Simulation summary

HISS gives a vacancy of Hf in HfO2 (space group Pca21) (net spin 0 μB at charge -2 and 1 μB at charge -3, in a metastable form at charge -2) (remark: one charge is never the lowest (negative U); this method missed its lab check) a charge-state transition level (3-/2-) referenced to the VBM of 2.18 eV and a charge-state transition level (3-/2-) under the CBM of 4.79 eV.
HISS gives magnesium at an interstitial site (Mg_{i}) in diamond cubic Si (space group Fd-3m, no. 227) (overall spin moment 0 μB when the defect charge is +2, 1 μB when it is +1) (remark: depends on the cell's size; this method missed its lab check) a charge-state transition level (+/2+) referenced to the VBM of 1.16 eV and a charge-state transition level (+/2+) under the CBM of 0.26 eV. When Si (Fd-3m) is measured, the defect level below the conduction band is 0.108 eV (single crystal, for Mg, interstitial double donor, neutral Mg0 (0/+), optical absorption) and the defect level below the conduction band is 0.25 eV (for Mg, double donor, second level, interstitial Mg, absorption and ESR).
DD-r2SCAN predicts that interstitial Rh in 4H-SiC (space group P63mc) (in its lowest form at each charge) (remark: the spin is unsure; not checked against measurements) has a charge-state transition level (0/+) referenced to the VBM of 1.45 eV, a ∂(ε(+1/0) − E_VBM)/∂P of 20 meV/GPa and a ∂(E_CBM − ε(+1/0))/∂P of -17 meV/GPa.
DD-RSH-CAM predicts that sodium on the titanium site (Na_{Ti}) in macedonite (PbTiO3) (remark: a charge may not be stable) has a charge-state transition level (2-/-) referenced to the VBM of 0.56 eV, a charge-state transition level (2-/-) under the CBM of 3.32 eV, a charge-state transition level (3-/2-) referenced to the VBM of 0.70 eV and a charge-state transition level (3-/2-) under the CBM of 3.18 eV.
rev-vdW-DF2 predicts that the O adatom on free-standing monolayer SnSe (puckered) (remark: a carrier spreads over the cell; the same atoms are lower as another defect; one charge is never the lowest in HSE06 (negative U); an unsure charge correction; its spin or shape changed in this method; such values missed their lab check) has a charge-state transition level (2-/-) referenced to the VBM of 0.43 eV, a charge-state transition level (2-/-) under the CBM of 0.58 eV and a vacuum-aligned ε(-1/-2) of -4.10 eV.
DFT-HSE06 gives chromium on the hafnium site (Cr_{Hf}) in HfZrO4 (space group P21, no. 4) (ordered phase of the alloy) (remark: less sure for a partly filled d or f shell; the host's gap may be too narrow; this method missed its lab check) a charge-state transition level (2-/-) referenced to the VBM of 4.23 eV and a charge-state transition level (2-/-) under the CBM of 1.51 eV.
DD-PBE0 on r2SCAN geometries gives an extra Co atom in OSG (SiCOH) with a methyl group on every Si (energetically preferred site of each cell, arithmetic mean over cells) (remark: not checked against measurements; the glass is a bond-switching model) a charge-state transition level (+/2+) referenced to the VBM of 3.99 eV.
r2SCAN+rVV10 on r2SCAN geometries predicts that an extra Zn atom in amorphous SiO2 of low density (mean over cells' lowest sites) (remark: not checked against measurements; the glass is a bond-switching model) has a charge-state transition level (+/2+) referenced to the VBM of 2.30 eV and a charge-state transition level (0/+) referenced to the VBM of 2.33 eV.
r2SCAN with HSE06 band edges + a polaron self-interaction correction gives lanthanum on the indium site (La_{In}) in c-In2O3 (Wyckoff position 24d, coordinated by 6 O at an average distance of 2.19 Å) (remark: less sure for a partly filled d or f shell; a charge may not be stable; the host's gap may be too narrow) a charge-state transition level (0/+) referenced to the VBM of 0.51 eV and a charge-state transition level (0/+) under the CBM of 2.10 eV.
r2SCAN+rVV10+SOC gives mixed Mo/S divacancy in a suspended 2H-MoS2 monolayer (remark: such values missed their lab check) a charge-state transition level (2-/-) referenced to the VBM of 2.02 eV, a charge-state transition level (2-/-) under the CBM of -0.30 eV and a vacuum-aligned ε(-1/-2) of -4.10 eV.
r2SCAN with HSE06 band edges gives beryllium on the indium site (Be_{In}) in ZnInGaO4 (space group R3m, no. 160) (remark: a charge may not be stable; the host's gap may be too narrow; the carriers probably lie mostly on the host's atoms; this method missed its lab check) a charge-state transition level (+/2+) referenced to the VBM of 0.88 eV and a charge-state transition level (+/2+) under the CBM of 2.15 eV.
G0W0@r2SCAN + r2SCAN relaxation energies predicts that aluminum on the tantalum site (Al_{Ta}) in B-Ta2O5 (remark: the host's gap is unsure; the carriers probably lie mostly on the host's atoms; not converged with the cell's size; not checked against measurements) has a charge-state transition level (-/0) referenced to the VBM of 1.25 eV and a charge-state transition level (2-/-) referenced to the VBM of 0.85 eV.
r2SCAN+rVV10 gives Ge on Se's site in free-standing monolayer 2H-WSe2 (remark: such values missed their lab check) a charge-state transition level (0/+) referenced to the VBM of -0.27 eV, a charge-state transition level (0/+) under the CBM of 1.97 eV, a vacuum-aligned ε(+1/0) of -5.61 eV, a charge-state transition level (-/0) referenced to the VBM of 0.75 eV, a charge-state transition level (-/0) under the CBM of 0.96 eV and a vacuum-aligned ε(0/-1) of -4.60 eV.
DFT-HSE06 predicts that nitrogen at an interstitial site (N_{i}) in anatase TiO2 (space group I41/amd, no. 141) (remark: a lower state may be missing; an unsure finite-size correction; the host's gap is unsure; this method missed its lab check) has a charge-state transition level (3+/5+) referenced to the VBM of 1.66 eV and a charge-state transition level (3+/5+) under the CBM of 2.03 eV.
DFT-r2SCAN gives an additional Ga atom in organosilicate glass (SiCOH) containing one CH3 group for every three Si (energetically preferred site of each cell, arithmetic mean over cells) (remark: not checked against measurements; the glass is a bond-switching model) a charge-state transition level (0/+) referenced to the VBM of 4.37 eV.
DFT-HSE06 gives interstitial Cr in zinc-blende BP (space group F-43m) (remark: a lower state may be missing; less sure for a partly filled d or f shell; this method missed its lab check) a charge-state transition level (0/+) referenced to the VBM of 0.78 eV and a charge-state transition level (0/+) under the CBM of 1.18 eV.
DFT-HSE06 predicts that Sn on Te's site in α-As2Te3 (space group C2/m) (on the 4i site with 3 As neighbours at a mean 2.80 Å) (remark: spin-orbit coupling matters here, and is left out; a charge may not be stable; this method missed its lab check) has a charge-state transition level (-/0) referenced to the VBM of 0.45 eV, a charge-state transition level (-/0) under the CBM of 0.31 eV, a charge-state transition level (2-/-) referenced to the VBM of 0.51 eV and a charge-state transition level (2-/-) under the CBM of 0.25 eV.
DD-r2SCAN predicts that interstitial O next to interstitial O in β-Ga2O3 (space group C2/m) (in its lowest form at each charge) (remark: not checked against measurements) has a charge-state transition level (2-/0) referenced to the VBM of 3.57 eV, a ∂(ε(0/-2) − E_VBM)/∂P of -8 meV/GPa and a ∂(E_CBM − ε(0/-2))/∂P of 53 meV/GPa.
DFT-HSE06 predicts that zirconium on the cadmium site (Zr_{Cd}) in zinc blende CdS (remark: less sure for a partly filled d or f shell) has a charge-state transition level (+/2+) referenced to the VBM of 1.92 eV and a charge-state transition level (+/2+) under the CBM of 0.19 eV.
DFT-HSE06 gives sulfur on the oxygen site (S_{O}) in YAG (Y3Al5O12) (space group Ia-3d, no. 230) (remark: the host's gap may be too narrow) a charge-state transition level (2+/4+) referenced to the VBM of 1.81 eV, a charge-state transition level (2+/4+) under the CBM of 4.49 eV, a charge-state transition level (0/2+) referenced to the VBM of 1.93 eV and a charge-state transition level (0/2+) under the CBM of 4.37 eV.
G0W0@r2SCAN + r2SCAN relaxation energies predicts that phosphorus on the oxygen site (P_{O}) in trigonal YOF (remark: the host's gap may be too narrow; not converged with the cell's size; not checked against measurements) has a charge-state transition level (-/+) referenced to the VBM of 3.86 eV.
DD-RSH-CAM predicts that manganese on the tin site (Mn_{Sn}) in tetragonal rutile SnO2 (remark: less sure for a partly filled d or f shell; the host's gap may be too wide; this method missed its lab check) has a charge-state transition level (-/0) referenced to the VBM of 2.39 eV and a charge-state transition level (-/0) under the CBM of 1.75 eV.
DFT-HSE06 predicts that Cu on Ti's site in cubic SrTiO3 (space group Pm-3m) (remark: less sure for a partly filled d or f shell; a charge may not be stable; the host's gap is unsure; this method missed its lab check) has a charge-state transition level (3-/2-) referenced to the VBM of 3.23 eV and a charge-state transition level (3-/2-) under the CBM of 0.11 eV.
DD-r2SCAN predicts that an oxygen–germanium defect pair (O_{N}–Ge_{Al}) in wurtzite AlN (space group P63mc, no. 186) (most favourable atomic arrangement for each defect charge) (remark: the pair may not be bound; its two charges lie on unlike sites or axes; not checked against measurements) has a charge-state transition level (0/2+) referenced to the VBM of 3.63 eV, a ∂(ε(+2/0) − E_VBM)/∂P of 15 meV/GPa and a ∂(E_CBM − ε(+2/0))/∂P of 29 meV/GPa.
DFT-HSE06 gives a hafnium monovacancy (V_{Hf}) in hafnon (HfSiO4) (overall spin moment 1 μB when the defect charge is -3, 0 μB when it is -4) (remark: one charge is never the lowest (negative U)) a charge-state transition level (4-/3-) referenced to the VBM of 1.96 eV and a charge-state transition level (4-/3-) under the CBM of 5.28 eV.
HSE06 + a hydrogenic model with r2SCAN's band mass predicts that arsenic on the tin site (As_{Sn}) in α-SnO (space group P4/nmm, no. 129) (remark: an unsure finite-size correction; this method missed its lab check) has a charge-state transition level (0/+) referenced to the VBM of 0.33 eV and a charge-state transition level (0/+) under the CBM of 0.01 eV.
G0W0@r2SCAN + r2SCAN+rVV10 relaxation energies predicts that carbon at an interstitial site (C_{i}) in GeAsSe (space group Pnna, no. 52) (remark: a lower state may be missing; a charge may not be stable; not converged with the cell's size; not checked against measurements) has a charge-state transition level (-/0) referenced to the VBM of 1.89 eV.
r2SCAN with HSE06 band edges + a polaron self-interaction correction gives indium on the zirconium site (In_{Zr}) in ZrO2 (space group Pca21, no. 29) (remark: a charge may not be stable; the host's gap may be too narrow; the carriers probably lie mostly on the host's atoms; this method missed its lab check) a charge-state transition level (0/+) referenced to the VBM of 0.70 eV, a charge-state transition level (0/+) under the CBM of 4.80 eV, a charge-state transition level (-/0) referenced to the VBM of 0.80 eV and a charge-state transition level (-/0) under the CBM of 4.70 eV.
DFT-HSE06 gives Na-for-B substitution in a suspended h-BN monolayer (remark: such values missed their lab check) a charge-state transition level (0/+) referenced to the VBM of -0.01 eV, a vacuum-aligned ε(+1/0) of -6.58 eV, a charge-state transition level (-/0) referenced to the VBM of 3.29 eV, a vacuum-aligned ε(0/-1) of -3.28 eV, a charge-state transition level (2-/-) referenced to the VBM of 5.49 eV and a vacuum-aligned ε(-1/-2) of -1.08 eV.
DFT-r2SCAN gives Ge interstitial in hydrogenated amorphous silicon nitride (a-SiN:H, 20 at.% H) (energetically preferred site of each cell, arithmetic mean over cells) (remark: not checked against measurements; the glass is a bond-switching model; the guest binds to a flaw of the glass in some cells; a charge between them is left out, as it didn't stay on the guest; inside a band) a charge-state transition level (2+/4+) referenced to the VBM of -0.67 eV.
HISS gives a vacancy of Ge next to interstitial F in diamond-cubic Ge (space group Fd-3m) (net spin 2 μB at charge -1 and 1 μB at charge -2) (remark: the spin is unsure; this method missed its lab check) a charge-state transition level (2-/-) referenced to the VBM of 0.78 eV and a charge-state transition level (2-/-) under the CBM of 0.28 eV.
DD-RSH-CAM gives ruthenium on the tantalum site (Ru_{Ta}) in orthorhombic Ta3N5 (8f Wyckoff site, 6 N neighbours, mean distance 2.09 Å) (remark: less sure for a partly filled d or f shell) a charge-state transition level (0/3+) referenced to the VBM of 0.96 eV, a charge-state transition level (0/3+) under the CBM of 1.34 eV, a charge-state transition level (-/0) referenced to the VBM of 1.28 eV, a charge-state transition level (-/0) under the CBM of 1.02 eV, a charge-state transition level (2-/-) referenced to the VBM of 1.58 eV and a charge-state transition level (2-/-) under the CBM of 0.72 eV.